Calculated properties

Compound; Case; Theory; Remark; Vacuum level shift relative to the unmodified surface, referenced to the electrostatic potential deep in the slab [eV]
a rearranged form of bare β-Si3N4(0001), after replacing 2 N by 3 O at 0.7 places per nm²; 1.50 nm² cell; HSE06//r2SCAN+rVV10; -; 0.07
fluorinated bixbyite In₂O₃(111), with 3.4 bridging F per nm², after replacing 3.4 O per nm² by 2 F each; A = 1.78 nm² per surface cell; HSE06//r2SCAN+rVV10; a rebuilt layer, which a real surface needn't reach; 0.33
HF-covered hydroxylated α-Al₂O₃(0001) (bridging OH 15.3 nm⁻², HF 5.8 nm⁻²); A = 1.37 nm² per surface cell; RPBE//r2SCAN+rVV10; a rebuilt layer, which a real surface needn't reach; 1.37
amorphous HfO₂ with F (rearranged, 0.8 O replaced per nm², 2 F added per O removed); A = 1.20 nm² per surface cell; RPBE//r2SCAN+rVV10; one patch of a glass that a learned potential made; -0.25